First-principles data

Within DFT-r2SCAN, Ti3Nb2Ga3 (P63/mcm) is found to have a calculated density of 6.61 g/cc, a cohesive energy of the solid of 4.85 eV atom⁻¹ and a density of states at the Fermi level of 0.32 per eV per atom.
C40 CrSi2 (P6_222) was studied in TASK, where its calculated min. direct gap minus Eg (TASK mGGA) equals 0.24 eV.
Within DFT-r2SCAN, a (001) slab of LaAlSi (P4/nmm) is found to have a γ_surf of 0.85 J m⁻².
strained Si(111) (−1.5%) functionalized with ⅔ monolayer of H and ⅓ monolayer of I was studied in VASP (PBE), where its energy change upon grafting equals -0.248 eV per site, its depth of the valence band maximum below the vacuum level equals 4.85 eV and its electron affinity (E_vac − EC) equals 4.41 eV.
Within r²SCAN+rVV10, the (100) surface of Pa3Bi (I4/mmm) is found to have a γ_surf of 1.59 J m⁻².
Within DFT-r2SCAN, Ag3RhCl6 (R-3) is found to have an E_f of -0.72 eV atom⁻¹.
Within DFT-PBE, HO–Si(O)(O)–S–Si–OH dimers at +0.5% strain is found to have a ΔE(strain + steric) of 0.44 eV per dimer and an IE of 4.46 eV.
Au on Pd(100), at 342 K and 0.05 ML/s was studied in PBE hop and exchange barriers with kinetic Monte Carlo, where its fraction of atoms exchanged into the seed layer equals 0.0 %.
Within r²SCAN+rVV10, Cd3ZnTe4 (P-43m) is found to have an E_f of -0.39 eV atom⁻¹.
Within DFT-PBEsol, YCu2P2 (P-3m1) is found to have a calculated density of 5.65 g/cc and a density of states at the Fermi level of 0.45 per eV per atom.
Within DFT-r2SCAN, thortveitite-type Ca2As2O7 is found to have a r2SCAN-calculated ε_inf of 2.89.
Within DFT-r2SCAN, ScPO4 (Cmcm) (non-spin-polarized) is found to have a calculated density of 3.29 g/cc and a cohesive energy of the solid of 6.23 eV atom⁻¹. In experiments on ScPO4 (pretulite, I41/amd), the density is 3.71 g/cm³ (calculated from X-ray cell).
CsYNi4As4 (P4/mmm) was studied in DFT-r2SCAN, where its magnetic moment equals 0.00 Bohr magnetons per atom.
CeRu2OsB2 (Cmmm) was studied in r²SCAN+rVV10, where its magnetic moment equals 0.00 Bohr magnetons per atom.
Within our DFT code (PBEsol), HfO2: monoclinic HfO2 with 1 Al and 1 N added, and 1 Hf and 2 O removed, in charge state −2, structure a57ea3 is found to have a total energy change from the initial state of -0.31 eV.
Interstitial H (H_i) in CsCl-type LuPd was studied in DFT-r2SCAN, where its H binding energy (one added atom) equals 0.18 eV, its volume occupied by a single inserted H atom equals 2.4 Å3 and its change in total cell magnetisation on addition of one hydrogen atom equals 0.00 Bohr magnetons.
Within DFT-PBE, a (11-20) slab of LaAl2Ge2 (P-3m1) is found to have a vacuum work function of 3.70 eV.
Within DFT-r2SCAN, SrMgH4 (Cmc2_1) is found to have a calculated density of 2.59 g/cc, a decomposition energy ΔEd (compound minus competing phases) of -6 meV atom⁻¹ and a cohesive energy of the solid of 2.63 eV atom⁻¹.
Within our DFT code (PBEsol), SiC: 4H-SiC with 3 Si added and 2 C removed, structure 8c64a4 is found to have a total energy change from the initial state of -2.02 eV.
A (011) slab of AcInSi (Imma) was studied in DFT-r2SCAN, where its vacuum work function equals 2.45 eV.
Ac2AsTe (R-3m) was studied in DFT-r2SCAN, where its magnetic moment equals 0.00 Bohr magnetons per atom.
CaAcI5 (P2/m) was studied in r²SCAN+rVV10, where its E_f equals -1.75 eV atom⁻¹.
Within r²SCAN with broken-symmetry determinants, 3C-SiC:OV⁰ with side Ge/Ge/Ge and strain (%) = (−2, −2, 0) is found to have an E_singlet − E_triplet of 0.23 eV.
CuAlS2 (R3m) was studied in HSE06+D3, where its calculated band gap equals 0.97 eV. In experiments on CuAlS2 (chalcopyrite, I-42d), the band gap is 3.5 eV (298 K).
The (001) surface of Hf2Bi (P4/nmm) was studied in r²SCAN+rVV10, where its vacuum work function equals 4.77 eV.
A (010) slab of Hf2Ge3Sb (Cmcm) was studied in DFT-r2SCAN (remark: on (010), nearest to Sb), where its H2 dissociation barrier starting from the gas-phase molecule at the r2SCAN level equals 0.94 eV, its ETS for H2 dissociation in r2SCAN equals 0.94 eV and its dissociative chemisorption energy of H2 with fragments on neighbouring sites at the r²SCAN level equals -0.14 eV.
Te2At (P4/nmm) was studied in r²SCAN+rVV10, where its magnetic moment equals 0.00 Bohr magnetons per atom.
Within r²SCAN+rVV10, Ac4Rh3P (Pm-3m) is found to have an E_f of -0.81 eV atom⁻¹.
Within our DFT code (r²SCAN), 1700 °C-grown diamond (C) Be-doped to 10^19.3 cm⁻³ is found to have a log10 of the p-type carrier density in 1/cm³ of 13.28, an EA − EV of 0.826 eV and a μ − μ_sat of 3.39 eV.
Heusler ScCu2In was studied in DFT-r2SCAN, where its magnetic moment equals 0.00 Bohr magnetons per atom.
NpPd5Al2 (I4/mmm) was studied in DFT-r2SCAN, where its maximum atomic magnetic moment μ_max equals 3.63 Bohr magnetons, its saturation magnetization equals 0.00 T, its spin polarization ratio at the Fermi energy (absolute value) equals 0.0 % and its min(E_non-FM) − EFM equals -5 meV per magnetic atom.
A (111) slab of ScGe (Cmcm) was studied in DFT-r2SCAN, where its γ_surf equals 1.07 J m⁻².